Calculated properties

clean Co(0001), O atom (bonded to C, and to 3 Co of the surface) of intact adsorbed CF3COOH, coverage 1.19 per nm²
functional: r2SCAN ΔSCF on r2SCAN+rVV10 geometries
remark: not checked against measurements
core-level O 1s binding-energy shift (relative to O bonded to C in gaseous CF3COOH, after adding the adsorbate-free surface's work function): -3.37 eV
initial-state part of the O 1s shift (relative to O bonded to C in gaseous CF3COOH, after adding the adsorbate-free surface's work function): 0.93 eV
final-state (screening) part of the O 1s shift (relative to O bonded to C in gaseous CF3COOH, after adding the adsorbate-free surface's work function): -4.30 eV

alpha-Ga2O3 in R-3c, Ni on Ga's site, charge -1, 2 unpaired electrons
functional: DFT (PBEsol)
distance from Ni to O (the 3 nearest O): 2.01 Å
stretching force constant between Ni and O (the 3 nearest O): 4.4 eV/Å²
distance from Ni to O (the 4th to 6th nearest O): 2.09 Å
stretching force constant between Ni and O (the 4th to 6th nearest O): 2.3 eV/Å²

Mg→Ir substitution (Mg in place of Ir) at the Σ3 (111)[1-10] symmetric tilt GB in CsCl-structure IrAl, one solute atom per 0.62 nm²
functional: DFT (PBEsol)
remark: not checked against measurements; the fracture surfaces are metastable
Rice-Wang change in the work of separation per solute atom (negative if embrittling) (solute at its most stable site on either fracture surface): -2.07 eV

reaction of Si(OH)<sub>2</sub>(NH<sub>2</sub>)(N(SiH<sub>3</sub>)<sub>2</sub>) with H<sub>2</sub>O<sub>2</sub> in water to form Si(OH)<sub>2</sub>(NH<sub>2</sub>)(OOH) and SiH<sub>3</sub>(NHSiH<sub>3</sub>), undissociated molecules at 1 mol/L in pure water, no explicit solvent
functional: ωB97M-V/SMD//B3LYP-D4
remark: checked against only a few measurements
Gibbs energy of reaction at 25 °C: -19.6 kJ/mol
electronic energy of reaction: -10.7 kJ/mol

the gas-phase dissociation Zr(NHtBu)(OMe)3⁻ → Zr(OMe)3⁻ + NHtBu
functional: ωB97M-V//ωB97X-D3(BJ)
remark: not checked against measurements; the ion is at best metastable
dissociation energy at 0 K: 3.26 eV

ordered Ga<sub>0.75</sub>Al<sub>0.25</sub>P in P-43m, cubic, Ce<sub>Ga</sub>, an ordered alloy
functional: r2SCAN with HSE06 band edges
remark: not checked against measurements
highest stable charge: 1 e
lowest stable charge: 0.00 e

the reaction AlHI* → AlH* + I* on Al-terminated NiAl(100)
functional: r2SCAN+rVV10//rev-vdW-DF2
remark: the same calculation in rev-vdW-DF2 missed its lab check
activation barrier from the adsorbed reactant: 0.20 eV

quartz (SiO<sub>2</sub>) in P3<sub>2</sub>21, trigonal, Mg<sub>Si</sub>–Na<sub>i</sub> center, in its lowest form at each charge
functional: hybrid DFT (HSE06)
remark: it may have changed its form; not checked against measurements
change in formation energy at -2% biaxial strain in the (001) plane (charge -1, Fermi level at the valence band top): 287 meV

lateral S diffusion within the coincidence-lattice interface of Ir(111) on N-terminated TiN(111), matched at 16:13 surface cells, rotated by 13.9°, TiN strained by 0.8% and 0.8%
functional: RPBE
remark: the same calculation in r2SCAN missed its lab check; an idealized interface
migration barrier of the pair of substitutional S and a vacancy on Ir sites (along [-101]): 2.46 eV
migration barrier of the pair of substitutional S and a vacancy on Ir sites (along [1-21]): 2.46 eV
migration barrier of the S interstitial or interstitialcy (along [-101]): 1.29 eV
migration barrier of the S interstitial or interstitialcy (along [1-21]): 1.29 eV

a rearranged form of bare monoclinic ZrO2(001), after adsorbing 8.4 HBr per nm², 1.07 nm² cell
functional: r2SCAN+rVV10
remark: a rebuilt layer, which a real surface needn't reach; from a provisional projection
mean ICOHP of the intact back bonds to O before the modification (surface Zr bonded to 1 Br of the added atoms): -4.57 eV
mean ICOHP of the intact back bonds to O after the modification (surface Zr bonded to 1 Br of the added atoms): -4.14 eV

Nb_4 cluster on α-Al<sub>2</sub>O<sub>3</sub>(0001) hydroxylated with 15.3 bridging OH per nm², unreacted with the surface
functional: r2SCAN+rVV10
remark: this method missed its lab check; may include a change of the surface itself; rests on an intact structure that is metastable against reacting with the surface
energy of the heaped or upright form less the flat-lying form: 0.01 eV

HF surface species on a Ni<sub>2</sub>Al<sub>3</sub>(10-11) slab with aluminum termination
functional: RPBE//rev-vdW-DF2
remark: the same calculation in rev-vdW-DF2 missed its lab check on binding energies
harmonic free energy of adsorption at 10 Pa (200 °C): 0.83 eV
harmonic free energy of adsorption at 10 Pa (300 °C): 1.03 eV
harmonic free energy of adsorption at 10 Pa (400 °C): 1.23 eV

(Ba, W)-codoped t-ZrO<sub>2</sub> (P42/nmc) with dopants on 3.12% and 3.12% of cation sites, respectively, stress-free, one quasi-random Zr30BaWO64 cell
functional: HSE06 on r2SCAN+rVV10 geometries
remark: not checked against measurements
highest filled level relative to the polar Pca21 phase's (aligned at the anions): -0.20 eV
lowest empty level relative to the polar Pca21 phase's (aligned at the anions): 0.36 eV

amorphous oxide of Ga and Zn in the atomic ratio 1:2, Ga atom (bonded to 4 O; 2.92 Å from the defect) at interstitial H (charge -1; as H on metal; nearest metals Zn at 1.6 Å, Zn at 1.7 Å, Zn at 2.3 Å, Zn at 2.5 Å and Ga at 2.9 Å)
functional: DFT (r2SCAN)
remark: such values missed their lab check; a learned potential made the glass; usually not the lowest form at this charge
quadrupole coupling C_Q of ⁷¹Ga: 15.5 MHz
field-gradient asymmetry η: 0.82

clean Pt(111), ordered monolayer of the alcohol C4H10O (R-OH → RO* + ½ H2, R = butyl)
functional: rev-vdW-DF2
remark: this kind of calculation missed its lab check
packing density with the lowest energy per molecule (out of 3.75, 4.28 and 5): 3.75 molecules/nm²

subsurface O_i beneath Si/Ti-terminated TiSi(210), axes b < c < a, the most weakly bound atom of an adsorbed layer of 10.3 O atoms/nm² (10 per cell), with the others left on the surface, most stable site up to 2.15 Å deep
functional: RPBE on rescaled rev-vdW-DF2 geometries
remark: the same calculation in rev-vdW-DF2 missed its lab check on pure metals
energy relative to O on the surface: -0.14 eV